DFT results

ZnSiSb2 (R3m) was studied in MACE-MPA-0 (machine-learned potential), where its bulk modulus equals 45 GPa.
Within SevenNet-0+D3(BJ) (machine-learned potential), ordered Hf0.75Zr0.25Se2 (P-42m) is found to have a bulk modulus of 106 GPa.
Within LDA, HfNF (F-43m) is found to have a bulk modulus of 247 GPa.
Se (P3_121) was studied in PBE+SOC (remark: doubtful: it relaxed to a cell whose proportions differ from the given one's by over 8%), where its bulk modulus equals 9 GPa. In experiments on it, the bulk modulus is 9.1 GPa (hexagonal, 298 K).
Within PBEsol, YBi (Fm-3m) (lattice fixed to that of YSb) is found to have a bulk modulus of 76 GPa.
Within PBE, wurtzite InAs (P6_3mc) is found to have a bulk modulus of 50 GPa. Experimentally, InAs (F-43m) has a bulk modulus of 61 GPa.
Within PBE, ScGaN2 (P3m1) is found to have a bulk modulus of 146 GPa.
Within PW91, CsCl-type FeAl is found to have a bulk modulus of 178 GPa. When it is measured, the bulk modulus is 150 GPa (B2).